Task: estimate the PBE+D3(BJ) result for a sheet of Y2C2IBr (Cm) (1 layer) (remark: doubtful).
Answer: work function 4.52 eV

Task: estimate the DFT (PBE) result for the fcc Ni (111) surface (4.1 Å thick layer).
Answer: work function 5.03 eV
As measured, it has a work function of 5.24 eV (single crystal, (111) face, recommended from several methods).